First-principles data

NbCl2Br2 (Cm)
functional: PBE+D3(BJ)
remark: doubtful
reciprocal of the direction-averaged inverse hole effective mass: 8.486 m_e

monoclinic ordered Sc₀.₆In₀.₄N (C2/m)
functional: r²SCAN
reciprocal of the direction-averaged inverse hole effective mass: 0.466 m_e